Computed values

Ti2PbGeO6 in Fm-3m, #225, at 8 GPa | LAK | calculated min. direct gap 2.414 eV